First-principles data

Task: estimate the HSE06 on r2SCAN geometries result for an O atom (bonded to 1 In, 1 Ga and 1 Zn at 1.96 to 2.14 Å) in amorphous In-Ga-Zn oxide (In:Ga:Zn = 1:1:2) (defect-free, quenched sample 3) (remark: such values missed their lab check; a learned potential made the glass).
Answer: quadrupole coupling C_Q of ¹⁷O 4.66 MHz

Task: estimate the r2SCAN meta-GGA result for a Hf atom (bonded to 5 O at 2.01 to 2.27 Å and 1 Al at 3.02 Å; 2.6 Å into the amorphous HfO2 from the electrode's outer plane) in a stack of amorphous HfO2 between Ti3AlC(001) electrodes (remark: one small model of the interface; the stack's own moments are left out).
Answer: Bader charge of Hf (ground state) 2.38 e and gain of electrons on the atom with a core hole (in the bands within about 1 eV of the Fermi level) 0.67

Q: What does ωB97M-V/SMD//B3LYP-D4 give for the third intermediate in the aqueous cleavage of the Si-N bond of SiH2(NH2)-NHSiH3 (a cluster model of hydrogen-rich nitride or polysilazane) by water (helped by H3PO4) (3 further explicit waters, etchant at 1 mol/L, associative path; at this point: adduct)?
A: The Si-N Wiberg bond order (bond to the leaving group) is 0.46, the intrinsic atomic orbital charge on the central Si is 1.24 e and the intrinsic atomic orbital charge on the leaving N is -0.93 e.

Task: estimate the HSE06 on r2SCAN geometries result for a Ga atom (bonded to 4 O; 3.03 Å from the defect) at an O vacancy (charge +2; the missing O was bonded to 3 In and 1 Ga; nearest metals In at 2.4 Å, In at 2.4 Å, In at 2.7 Å, Ga at 3.0 Å and Ga at 3.5 Å) in amorphous In-Ga-O with In:Ga = 3:1 (remark: such values missed their lab check; a learned potential made the glass; includes a lasting rearrangement of the glass).
Answer: quadrupole coupling C_Q of ⁷¹Ga 17.6 MHz

Task: estimate the ωB97M-V//PBE0-D3(BJ) result for the gas-phase reaction SbH → Sb + H.
Answer: bond dissociation enthalpy at 298 K 246.6 kJ/mol, Gibbs energy of reaction at 298 K and 1 bar 222 kJ/mol, Gibbs energy of reaction at 500 K and 1 bar 205 kJ/mol and Gibbs energy of reaction at 700 K and 1 bar 187 kJ/mol

Q: What does r2SCAN ΔSCF on r2SCAN+rVV10 geometries give for an F atom (in C2H2F3O2; bonded to C; one of 3 alike) of reacted CF3COOH (turned into C2H2F3O2 (with H from the slab, on Ru)) on Ru(0001) fully covered with fcc-site H (coverage 0.99 per nm²) (remark: its lab check passed, but had no case like this; other products may be lower)?
A: The core-level F 1s binding energy (from the Fermi level, calibrated to one measured line) is 687.73 eV.

Q: What does HSE06 hybrid DFT give for N on Se's site in gamma-InSe [R3m] (on the 3a site with 3 In neighbours at a mean 2.65 Å) (remark: not checked against measurements)?
A: The highest stable charge is 0.00 e and the lowest stable charge is -1 e.

Q: What does ωB97M-V/C-PCM//B3LYP-D4 give for the aqueous-phase reaction of Si(OH)3-OH with water that breaks the Si–O bond (3 further explicit waters, in pure water, associative path) (remark: this method missed its lab check; the change with temperature is unreliable)?
A: The log10 of the Eyring rate per bond in s⁻¹ (80 °C, in pure water) is -3.3 and the log10 of the Eyring rate per bond in s⁻¹ (160 °C, in pure water) is -2.1.

Q: What does rev-vdW-DF2 give for CH3C(CH2)CH2 adsorbed on Al-terminated RuAl(100) precovered with 1.9 tmm per nm² (1.07 nm² cell, tmm: trimethylenemethane)?
A: The net Bader charge on the adsorbate is -0.84 e, the work function change on adsorption is -0.17 eV and the highest harmonic wavenumber of the adsorbate is 3092 cm-1.

Task: estimate the r2SCAN+rVV10 result for the reaction [C4H10O3Si]H* + MoO2Cl2 → [C4H10O3Si]MoO2Cl* + HCl at a full inhibitor layer of butyltrihydroxysilane (bound by Si(nBu)(OH)3 + OH* → SiC4H11O3* + H2O; 3.6 per nm²), less one molecule per cell, on OH-terminated amorphous Al2O3 (7.2 OH nm⁻²) (1.11 nm² cell) (remark: an unconfirmed saddle; one patch of a glass that a learned potential made; the reference layer relaxed to a lower form; the slab has a lower form).
Answer: Bader charge of the reacting O atom at the transition state -1.39 e, Bader charge of the reacting H atom at the transition state 0.51 e, Bader charge of the reacting Mo atom at the transition state 2.60 e and Bader charge of the reacting Cl atom at the transition state -0.58 e

Q: What does DFT (PBEsol) give for Cd_Cu in theta-Al2Cu [I4/mcm] (remark: not checked against measurements)?
A: The relaxation volume is 13.7 Å³, the slope of the formation energy with tensile biaxial strain in the (001) plane is -99 meV/% and the slope of the formation energy with tensile strain under uniaxial stress along [100] is -32 meV/%.

Q: What does one-shot HSE06 on r2SCAN+rVV10 orbitals and geometries give for a free-standing (111) film of 5 cation layers cut from monoclinic (P21/c) Hf0.5Zr0.5O2 (Hf and Zr in alternate planes, with 1 × (O added as a peroxide) on each face per 49 Å² cell) (remark: not checked against measurements; the k-mesh can miss a band edge)?
A: The electron affinity (from the bulk band edge, face with the higher vacuum level) is 2.85 eV and the electron affinity (from the bulk band edge, face with the lower vacuum level) is 2.76 eV.